crystal & space group & case & theory & remark & result \\
\hline
Ti2Rh3 & I4/mmm & (001) surface, 7.5 Å film & HSE12 & - & density of states within about 0.2 eV of the Fermi level 0.632 states/eV per atom \\
Al$_6$In$_2$AsSb$_7$ & #156 & Sn incorporated on the Sb sublattice (SnSb) (site 6 of 7), 1 of 28 replaced & r2SCAN+rVV10 & doubtful: the moment doesn't fit the electron count, so bands are partly filled on this k-mesh & net spin moment of the cell 0.556 μB; largest spin moment on one atom 0.057 μB \\